DFT results

| Formula | Space group | System | Theory | Remark | Result | experiment |
|---|---|---|---|---|---|---|
| PbCdSSe | P6_3mc, No. 186 | (10-10) facet, 3.6 Å film | DFT-r2SCAN | - | electron affinity (EA) 3.57 eV | - |
| L12 PtNi3 | Pm-3m | (111) surface, 4.2 Å film | DFT (LDA) | doubtful: it includes the strain energy of another functional's geometry | surface formation energy 2.31 J/m^2 | - |
| CdPbSTe | R3m, No. 160 | (11-20) facet, 6.3 Å film | DFT-r2SCAN | - | surface formation energy 0.21 J/m^2 | - |
| In3P2As | Cm, No. 8 | neutral In vacancy defect (next to 2 As and 2 P), 30-atom cell | DFT-PBE | - | mean outward relaxation of the nearest neighbours around the defect -0.249 Å; maximum change in position of a host atom 0.393 Å | - |
| low cristobalite (silica) | - | - | DFT-PBE | - | a-axis length 5.075 Å; c-axis lattice parameter 7.074 Å; D_calc 2.191 g/cm3; average nearest-neighbor distance 1.636 Å; closest atom–atom distance 1.636 Å | a = 4.97, c = 6.92 Å (α cristobalite), density 2.26 g/cm³ (cristobalite, X-ray density, phase in fly ash sintered at 1200 C, X-ray diffraction) |
| ZrMoS4 | Pmmn, No. 59 | Hf-on-Zr substitution, 1 in 4 | PET-MAD-S 1.6 (machine-learned potential) | doubtful: it includes the strain energy of another functional's geometry | ΔE_sub 0.02 eV | - |
| C | - | Si substituting for C in a sheet, under +3.2% of biaxial strain in its plane, 1 in 32 | LAK | - | ionization potential 4.41 eV | - |
| AuCu3-type YIn3 | Pm-3m | (111) surface, 10.7 Å film | DFT-r2SCAN | - | electron work function 4.03 eV | - |
| 3R-molybdenum diselenide | - | 2D slab, 5 layers | HSE06@PBE | doubtful | electron affinity (EA) 3.62 eV | - |
| wurtzite boron nitride | - | Al-on-B substitution, 1 in 24 | PBE0@PBE | - | calculated largest eigenvalue gap in the neighborhood of the Fermi level 7.239 eV; calculated occupied-unoccupied gap 7.239 eV | undoped BN (hexagonal, P63/mmc): band gap 6.4 eV (approximate) |
| HfZrCN | P3m1 | (11-20) surface, 6.4 Å film | DFT-PBE | - | electron work function 3.51 eV | - |
| InGaSe2 | P2/m | - | SevenNet-l3i5 (machine-learned potential) | - | arithmetic mean of the Voigt and Reuss shear moduli 20.11 GPa; aggregate Young's modulus Y (VRH) 52.16 GPa; highest zone-center phonon frequency of the computed cell 143.5 1/cm; Poisson's ratio (Voigt–Reuss–Hill average) 0.297; longitudinal sound velocity v_l (polycrystalline) 3.461 km/s; v_t (polycrystal) 1.860 km/s | - |